Calculated properties

Task: estimate the DFT-r2SCAN result for an extra He atom in amorphous MoN (in one cell, at the most stable site, with nearby atoms Mo 2.22, N 2.38, N 2.44, N 2.46, N 2.48, Mo 2.56 Å away) (remark: a learned potential made the glass).
Answer: Bader charge QB of helium -0.05 e, approximate volume change per added He atom 3.3 Å3 and displacement of the most displaced host atom (N) 0.31 Å

Q: What does DFT-r2SCAN give for an In atom (bonded to 6 O; 3.92 Å from the defect) at an O vacancy (charge +2; the missing O was bonded to 2 In and 1 Ga; nearest metals Ga at 2.3 Å, In at 2.5 Å, In at 2.5 Å, Ga at 2.6 Å and In at 2.9 Å) in a-In-Ga-O (cation ratio In:Ga = 3:1) (remark: not checked against measurements; a learned potential made the glass; without the cell's charged background, about 0.2 eV higher per unit of positive charge; with the core hole its sign may differ)?
A: The initial-state In 1s core-level binding energy shift relative to the In average in the defect-free film is -0.48 eV and the initial-state chemical shift of the In 1s XPS binding energy from the same atom's defect-free value is 0.17 eV.

Task: estimate the LAK on r2SCAN geometries result for an O atom (bonded to 1 Ga and 2 Zn; 3.39 Å from the defect) at an O vacancy (charge 0; the missing O was bonded to 3 Ga; nearest metals Ga at 1.6 Å, Ga at 2.5 Å, Zn at 2.6 Å, Ga at 2.6 Å and Ga at 3.3 Å) in amorphous In-Ga-Zn oxide (In:Ga:Zn = 1:3:2) (remark: such values missed their lab check; a learned potential made the glass).
Answer: NQCC C_Q for ¹⁷O 5.06 MHz

Q: What does DFT-HSE06 give for cobalt at the indium position (CoIn) in bixbyite In2O3 (charge -1, spin 3/2, on the In site with 6 O at a mean 2.19 Å, about C2 symmetry, nucleus: O with 1 Co at 2.09 Å and 3 In at 2.16 to 2.19 Å, 2.09 Å from the atom with the most spin, mean of 2 alike)?
A: The net p-electron spin within the atom's projector augmented-wave sphere is 0.027 electrons.

Q: What does DFT-r2SCAN give for an O atom (bonded to 2 Ga and 1 Zn; 2.95 Å from the defect) at interstitial H (charge -1; as H on metal; nearest metals Ga at 1.6 Å, Zn at 1.8 Å, Zn at 3.0 Å, Ga at 3.4 Å and Ga at 3.4 Å) in a-Ga-Zn-O (cation ratio Ga:Zn = 2:1) (remark: not checked against measurements; a learned potential made the glass; usually not the lowest form at this charge; without the cell's charged background, about 0.2 eV higher per unit of positive charge; with the core hole its sign may differ)?
A: The initial-state O 1s core-level binding energy shift relative to the O average in the defect-free film is -0.55 eV and the initial-state chemical shift of the O 1s XPS binding energy from the same atom's defect-free value is -0.11 eV.

Q: What does ωB97M-V//r2SCAN+rVV10 give for the reaction Ti* + 4 F* + 3 SiI4(g) → Ti vacancy + TiFI3(g) + 3 SiFI3(g) at a top Ti atom (originally bonded to 4 O and 2 F) on fluorinated anatase TiO2(101) (10.3 F nm⁻²) (1.16 nm² cell) (remark: r2SCAN+rVV10 missed its lab check on which materials etch)?
A: The overall ΔE per removed atom is 3.00 eV.

Q: What does LAK on r2SCAN geometries give for a hydroxyl's O at an O vacancy holding two H (charge +2) in a-Ga-Zn-O (cation ratio Ga:Zn = 1:2) (remark: such values missed their lab check; a learned potential made the glass; some sites include a lasting rearrangement of the glass)?
A: The average magnitude of C_Q = e²qQ/h for ¹⁷O across 7 sites is 5.55 MHz, the minimum magnitude of the ¹⁷O quadrupolar coupling constant C_Q over 7 sites is 4.32 MHz, the ¹⁷O C_Q magnitude (max of 7 sites) is 6.55 MHz and the standard deviation (1σ) of the magnitude of the ¹⁷O quadrupolar coupling constant C_Q over 7 sites is 0.88 MHz.

Task: estimate the HSE06 on r2SCAN geometries result for a Zn atom (bonded to 4 O at 1.90 to 1.99 Å) (the higher in coupling of 2 such) in a-In-Zn-O (cation ratio In:Zn = 1:2) (defect-free, quenched sample 5) (remark: such values missed their lab check; a learned potential made the glass).
Answer: ⁶⁷Zn NMR quadrupolar coupling parameter C_Q 14.2 MHz

Task: estimate the DFT-PBEsol result for charge-compensated Ba-doped tetragonal HfO2 (P42/nmc) with Ba on 6.25% of cation sites and vacancies on 3.12% of O sites (clamped to the polar phase's (001) plane at 0% biaxial strain, in its own lowest orientation, one quasi-random Hf30Ba2O62 cell) (remark: the same calculation in r2SCAN+rVV10 missed its lab check; the tetragonal cell is distorted, and is tetragonal only on average).
Answer: total energy difference with respect to the Pca2_1 ferroelectric film 15.2 meV per formula unit

Task: estimate the DFT-r2SCAN result for a Ga atom (bonded to 4 O; 2.38 Å from the defect) at an O vacancy with one H 2.4 Å away (charge -1; as H on metal; the missing O was bonded to 4 Ga; the metals nearest to the vacant site are Ga at 1.2 Å, Ga at 1.5 Å, Ga at 3.2 Å, Ga at 3.4 Å and Ga at 3.4 Å) in amorphous Ga2O3 (remark: such values missed their lab check; a learned potential made the glass; metals trap two of the electrons).
Answer: C_Q (e²qQ/h) of ⁷¹Ga 18.5 MHz and EFG asymmetry parameter η 0.89

Q: What does ωB97M-V/SMD//B3LYP-D4 with no outer waters give for [Ni(NH3)4(H2O)2]3+ (solvent: water) (octahedral, doublet)?
A: The energy of the highest occupied molecular orbital is -11.712 eV, the LUMO energy level (E_LUMO, potentially a diffuse state) is -2.386 eV, the implicit solvation energy is -1889.0 kJ mol⁻¹ and the μ about the COM is 2.69 D.

Task: estimate the DFT-r2SCAN result for N on O's site with added H near the interface of amorphous Al2O3 on amorphous In3GaZn2O8 (2.4 Å into the amorphous In3GaZn2O8 from interface 1) (remark: one site in one model; includes a wider rearrangement of the stack; its depth differs with its charge; the passivant doesn't stay bonded at the defect; not checked against measurements).
Answer: binding energy (positive if bound) relative to interstitial H 5.3 Å into the amorphous In3GaZn2O8, Fermi level at the VBM of amorphous In3GaZn2O8 -1.68 eV and binding energy versus interstitial H 5.3 Å into amorphous In3GaZn2O8, positive if bound, EF at the center of the a-In3GaZn2O8 band gap -1.31 eV